LAK on r²SCAN geometries run on non-crystalline Ga-Zn oxide of metal composition Ga:Zn = 1:2, O atom (bonded to 2 Ga and 1 Zn; 3.10 Å from the defect) at an O vacancy with one H 3.9 Å away (charge -1; as H on metal; the missing O was bonded to 4 Zn; the metals nearest to the vacant site are Zn at 1.6 Å, Zn at 1.8 Å, Zn at 1.9 Å, Zn at 2.1 Å and Zn at 2.9 Å) (remark: such values missed their lab check; a learned potential made the glass; it may ionize in a larger cell; metals trap two of the electrons, and in HSE06 such forms are almost never as stable as charge +1) finished: quadrupole coupling C_Q of ¹⁷O = 3.93 MHz
r²SCAN-D4//ωB97X-D3(BJ) run on insertion reaction SiHCl3 + SiHCl → SiHCl2SiHCl2 in the gas phase (remark: the same calculation in ωB97M-V missed its lab check on activation energies) finished: activation enthalpy at 298 K (from separated reactants, singlet path) = -14.3 kJ/mol
HSE06-D3(BJ)//r²SCAN+rVV10 run on β-Si3N4(0001) with 6.0 OH and 6.0 NH per nm², etch step (*N)2(*NH)SiF + HCl(g) → (*N)(*NH)SiClF + *NH (HCl breaking the Si-N back bond (to *N)), 1.50 nm² cell (remark: not checked against measurements; the surface is metastable, as it has a lower form) finished: adsorption energy before reaction (negative if bound) = -0.36 eV
r2SCAN run on Hf-doped ZnO (P63mc, 6.25% of Zn sites substituted, 2.6×10²¹ cm⁻³), periodic doping, neutral charge state, lattice vectors held at pristine r2SCAN values, 3m symmetry at the dopant, SOC off (remark: not checked against measurements; another form is close in energy, and other methods may prefer it) finished: Fermi level above the conduction band edge (undoped host with as many electrons in rigid bands) = 2.400 eV, density of states at the Fermi level (undoped host with as many electrons in rigid bands) = 5.1e+21 per eV per cm³
LDA run on layered hexagonal (held flat) AlN with Mg on 12.5% of the cation sites and Hf on 12.5% of the cation sites, with the dopants filling adjacent basal planes in turn, unstrained Al36Mg6Hf6N48 supercell (remark: not checked against measurements) finished: lattice constant a = 3.393 Å, lattice constant c = 4.155 Å
ωB97M-V//r²SCAN+rVV10 run on α-cristobalite SiO2(101) surface with a single-silanol density of 4.9 nm⁻², reaction O-W(NtBu)2(NMe2)* + OH → O-W(NtBu)2(OH)* + NMe2 (ligand's substitution by a radical; following O-H* + W(NtBu)2(NMe2)2 → O-W(NtBu)2(NMe2)* + HNMe2; the grafted W is bonded to one O of the surface), 1.63 nm² simulation cell (remark: not checked against measurements; depends on whether the radical takes a hydrogen bond) finished: transition-state energy (relative to the separated reactants) = -1.32 eV, reverse barrier (from the adsorbed products) = 0.28 eV
BEEF-vdW on rev-vdW-DF2 geometries run on pristine Ir(111), ordered monolayer of the carboxylic acid C13H10O2 (R-COOH → RCOO* + ½ H2, R = biphenyl-4-yl), 5.24 molecules/nm², 2 per cell (remark: this kind of calculation missed its lab check; such changes were mostly too negative) finished: change in work function on coating = -2.36 eV
r²SCAN+rVV10 run on bare Mo(110) surface, band of the rock of CH3 bonded to Al and Mo (mixed with the rock of CH3 bonded to Al; the lower in wavenumber of 2 such; one mode per cell) at the reacting site after the step AlMe3 → AlMe2* + Me*, slab model with a cell area of 1.1 nm² (remark: not checked against measurements; the product may have lower forms) finished: infrared intensity (per cell, field normal to the surface) = 0.0 km/mol
HSE06 run on copper on the gallium site with added hydrogen near the interface of a-HfO2 on a-InGaZnO4, 3.1 Å into the a-InGaZnO4 from interface 1 (remark: one site in one model; shallow levels aren't counted) finished: stable charge with the Fermi level at the VBM of amorphous InGaZnO4 = 1 e, stable charge with the Fermi level at the CBM of amorphous InGaZnO4 = 0.00 e
r²SCAN+rVV10 run on hafnium-doped rocksalt Zn0.67Mg0.33O, dopant site fraction 4.17%, compensating cation-vacancy site fraction 4.17%, 0 GPa, Zn28Mg16Hf2O48 quasirandom supercell, single configuration finished: mean Bader charge of Zn = 1.32 e, mean Bader charge of Mg = 1.75 e, mean Bader charge of Hf = 2.65 e, mean Bader charge of O = -1.46 e
r²SCAN ΔSCF on r²SCAN+rVV10 geometries run on (100)-oriented Si0.5Ge0.5 with a bare surface (tilted dimers, p(2×2) superstructure), surface Ge atom (bonded to 2 Ge and Si, and to C of the adsorbate; 0.4 Å below the adsorbate-free surface's top heavy atom) beside reacted InMe3 (split into CH3In (on Ge and Si), CH3 (on Ge) and CH3 (on Si)), surface coverage 0.82 nm⁻² (remark: its lab check passed, but had no case like this; one random arrangement of the alloy; a 3p hole stands in for the 3d one; other products may be lower) finished: core-level Ge 3d5/2 binding energy (from the vacuum level of the adsorbate-free surface, calibrated to one measured line) = 34.14 eV, core-level Ge 3d5/2 binding-energy shift (relative to the substrate's own line) = 0.22 eV, initial-state part of the Ge 3d5/2 shift (relative to the substrate's own line) = 0.11 eV, final-state (screening) part of the Ge 3d5/2 shift (relative to the substrate's own line) = 0.11 eV
HISS run on N_O defect near the interface between amorphous Al2O3 and the amorphous InGaZnO4 beneath it, 6.6 Å into the a-InGaZnO4 from interface 2 (remark: one site in one model; a metastable level in HSE06; the glass itself may hold the carrier; includes a wider rearrangement of the stack; an unsure charge correction; the same calculation in HSE06 missed its lab check) finished: transition level above valence band of amorphous InGaZnO4 (+5/+4) = 2.90 eV, transition level above valence band of amorphous InGaZnO4 (+4/+3) = 3.24 eV
LAK on r²SCAN geometries run on non-crystalline In-Ga oxide of metal composition In:Ga = 1:5, O atom (bonded to 3 Ga; 3.07 Å from the defect) at an O vacancy holding one H (charge -1; as H on metal; the missing O was bonded to 1 In and 2 Ga; nearest metals In at 1.8 Å, Ga at 2.0 Å, Ga at 2.2 Å, Ga at 3.3 Å and Ga at 3.5 Å) (remark: such values missed their lab check; a learned potential made the glass; metals trap two of the electrons, and in HSE06 such forms are almost never as stable as charge +1) finished: quadrupole coupling C_Q of ¹⁷O = 4.77 MHz
optB88-vdW//rev-vdW-DF2 run on CH3CH2I* → CH3CHI* + H* on Rh(111) at a MeCp precoverage of 1.9 nm⁻², periodic surface cell of 1.57 square nanometres (remark: the same calculation in rev-vdW-DF2 missed its lab check on clean surfaces' barriers; any barrier to entering the layer is left out; only an estimate, as no saddle converged; further bonds break past the saddle; the top lies below the separated reactants or products) finished: energy of the transition state relative to the gas-phase reactant = -0.73 eV
r²SCAN+rVV10 run on amorphous InGaZnO4 with 6.9 OH per nm², C atom (bonded to 2 H, N and C; C-N 1.50 Å, C-C 1.52 Å; one of 2 alike) of intact adsorbed SiH2(NEt2)2, coverage 0.43 per nm² (remark: one small patch, and a learned potential made the glass; the surface is metastable, as it has a lower form; at best metastable, as a reacted form is lower; a bond of the surface opens) finished: shortest bond length C-H = 1.09 Å, longest bond length C-H = 1.10 Å, height above the adsorbate-free surface's top heavy atom = 1.4 Å
r²SCAN+rVV10 run on fluorinated wz-ZnO(10-10), 11.9 F nm⁻², ligand transfer F* + SiHCl3 → Cl* + SiHFCl2, which hands Cl to a top Zn atom (originally bonded to 4 F and 1 O), in-plane supercell area: 1.34 nm2 (remark: the ligand ends on another atom; the surface is metastable, as it has a lower form) finished: Cl-Zn distance in the product between the atoms that were meant to bond = 4.94 Å
PBEsol run on wurtzite Zn0.67Mg0.33O with Na on 8.33% of the cation sites and compensating vacancies on 4.17% of the O sites, stress-free, one quasi-random Zn28Mg16Na4O46 cell, single domain (remark: the same calculation in r2SCAN+rVV10 missed its lab check) finished: piezoelectric constant d33 = 18.0 pm/V, piezoelectric constant d31 = -7.5 pm/V, piezoelectric constant d15 = -13.8 pm/V, piezoelectric constant d33,f of a clamped film (along c) = 9.70 pm/V
RPBE//r²SCAN+rVV10 run on C54-TiSi2(001), restructured from the clean surface, after adsorbing 3.8 S per nm², reaction 1/2 S2(g) → S(surface), in-plane supercell area: 1.57 nm2 (remark: not checked against measurements; a rebuilt layer, which a real surface needn't reach) finished: mean reaction energy (from zero up to this coverage) = -2.27 eV, mean reaction energy (from 0.6 per nm² up to this coverage) = -2.25 eV
LDA run on ZrO2 + 3.12 at.% Be (cation basis), orthorhombic Pbca, antipolar, with 1.56% of O sites empty to balance the dopant charge, in-plane lattice fixed to the polar phase's (111) plane at +2% biaxial strain, most stable orientation of this phase, one Zr31BeO63 special quasirandom structure (remark: not checked against measurements) finished: shortest edge of the pseudocubic cell = 5.042 Å, middle edge of the pseudocubic cell = 5.076 Å, longest edge of the pseudocubic cell = 5.262 Å
PBEsol on HSE06 geometries run on zinc-blende GaP [F-43m], O on P's site next to S on P's site, charge +1, spin 1/2, about Cs symmetry, nucleus: P with 4 Ga at 2.36 to 2.37 Å, 9.81 Å from the atom with the most spin (remark: this charge is never the stable one) finished: net spin on the atom (in its Voronoi cell) = 0.004 electrons
PBE0-D3(BJ) on r²SCAN+rVV10 geometries run on a-SiOₓ (x = 1.75, Si40O70 model), reaction Si-O + H2 → Si-H + H-O of one molecule with one Si-O bond, single site chosen for a low-energy product: bond length 1.63 Å, Si under attack with 4 O neighbors, departing O with 2 Si neighbors and a bond angle of 139° (remark: the glass is a bond-switching model) finished: calculated gap of the cell at Γ (before the molecule comes) = 6.37 eV, calculated gap of the cell at Γ (with the molecule beside it, before it reacts) = 6.37 eV, calculated gap of the cell at Γ (at the transition state) = 6.42 eV, calculated gap of the cell at Γ (in the product) = 6.42 eV
rev-vdW-DF2 run on reaction Ni(EtCp)2* → Ni(EtCp)* + (EtCp)* on Ni/Si-terminated NiSi(111) precovered with 5.2 Cl per nm², periodic surface cell of 1.54 square nanometres (remark: this method missed its lab check on clean surfaces' barriers; the layer rearranges into a higher form than its reference, and a lower one may exist; the search may have missed a lower arrangement of the layer; a lower path may have been missed; any barrier to entering the layer is left out; DFT didn't follow the whole path; the saddle is mainly another motion than the bond's breaking) finished: energy of the transition state relative to the gas-phase reactant = -0.25 eV
r²SCAN+rVV10//rev-vdW-DF2 run on Si2Cl6/Mo3Si(110) (Si termination, CO precoverage 3.0 nm⁻²), periodic surface cell of 1.35 square nanometres (remark: the same calculation in rev-vdW-DF2 missed its lab check on clean surfaces) finished: adsorption energy (negative if bound) = -0.71 eV
r2SCAN run on TaN [P-62m], ε-phase, shear on the (11-20) plane in the [0001] direction, all other stresses relaxed finished: shear modulus (at small strain) = 204 GPa